When an ultrathin sheet of TaSnSe₄ is calculated with GGA-PBE, the lattice constant a is 3.683 Å, the lattice constant b is 6.828 Å, the mean distance to the nearest neighbour is 2.633 Å and the height between the outermost atoms is 3.132 Å.